{"compound": "InSiTe₃", "system": "sheet, +1.5% biaxial strain in its plane", "method": "DFT-PBEsol", "ionization potential [eV]": 5.33}
{"compound": "InGaSSe", "system": "sheet, -0.75% biaxial strain in its plane", "method": "DFT (r2SCAN)", "remark": "doubtful", "ionization potential [eV]": 5.72}
{"compound": "GaB3N2P2", "system": "sheet, +2% uniaxial strain in its plane, at right angles to a shortest lattice vector, other dimensions held", "method": "HSEsol", "remark": "doubtful", "ionization potential [eV]": 5.81}
{"compound": "bismuth(III) oxychloride", "system": "sheet", "method": "DFT (r2SCAN)", "ionization potential [eV]": 7.75}
{"compound": "Sb2S3", "system": "sheet, +0.8% uniaxial strain along a shortest lattice vector", "method": "DFT (LDA)", "ionization potential [eV]": 5.62}
{"compound": "titanium tin selenide (TiSn₃Se₈)", "system": "sheet, +0.75% uniaxial strain in its plane, at right angles to a shortest lattice vector", "method": "hybrid DFT (HSE06)", "ionization potential [eV]": 6.25}
{"compound": "NbSe₂Cl₂", "system": "sheet, +1% uniaxial strain in its plane, at right angles to a shortest lattice vector", "method": "DFT-PBEsol", "ionization potential [eV]": 5.20}
{"compound": "GeBiSbSe₄", "system": "sheet", "method": "DFT (r2SCAN)", "ionization potential [eV]": 5.55}
{"compound": "ordered HfSe₀.₇₅Te₁.₂₅", "system": "sheet, +1.5% biaxial strain in its plane", "method": "DFT (r2SCAN)", "remark": "doubtful", "ionization potential [eV]": 5.08}
{"compound": "ordered AgBr₀.₅I₀.₅", "system": "sheet", "method": "MS2", "remark": "doubtful", "ionization potential [eV]": 6.19}
{"compound": "hafnium zirconium titanium selenide (HfZrTi₂Se₈)", "system": "sheet", "method": "MS2", "ionization potential [eV]": 5.52}
{"compound": "Hg₆TeS₃Se₂", "system": "sheet, +0.8% biaxial strain in its plane", "method": "HSE06@PBE", "remark": "doubtful", "ionization potential [eV]": 5.72}
{"compound": "Hf₃TeSeS₄", "system": "sheet", "method": "DFT (LDA)", "ionization potential [eV]": 5.78}
{"compound": "stannous selenide", "system": "sheet, +1.5% biaxial strain in its plane", "method": "DFT (LDA)", "ionization potential [eV]": 4.64}
{"compound": "Ge₂Bi₂S₅", "system": "sheet, on the lattice of Ge2Bi2Se5", "method": "DFT (LDA)", "ionization potential [eV]": 6.13}
{"compound": "scandium aluminum chloride (ScAlCl₆)", "system": "sheet", "method": "DFT-PBEsol", "ionization potential [eV]": 8.01}
{"compound": "ZrS2", "system": "sheet, on the lattice of SnS2", "method": "DFT (LDA)", "ionization potential [eV]": 6.58}
{"compound": "BiSbTe₃", "system": "sheet, +2% uniaxial strain along a shortest lattice vector", "method": "HSEsol", "ionization potential [eV]": 5.51}
{"compound": "Sb₂SeS₂", "system": "sheet, +3% biaxial strain in its plane", "method": "LAK", "ionization potential [eV]": 5.65}
{"compound": "WMoS₃Se", "system": "sheet, -2% uniaxial strain in its plane, at right angles to a shortest lattice vector", "method": "mTASK", "remark": "doubtful", "ionization potential [eV]": 5.81}
{"compound": "WS2", "system": "sheet, +0.5% biaxial strain in its plane", "method": "WC", "ionization potential [eV]": 5.69}
{"compound": "ZrSnS₂Se₂", "system": "sheet, +1% biaxial strain in its plane", "method": "DFT (r2SCAN)", "remark": "doubtful", "ionization potential [eV]": 6.51}
{"compound": "Ge₂Bi₂Se₅", "system": "sheet", "method": "sX-LDA", "ionization potential [eV]": 6.07}
{"compound": "CdSnSeTe", "system": "sheet, -1% biaxial strain in its plane", "method": "DFT (r2SCAN)", "remark": "doubtful", "ionization potential [eV]": 4.66}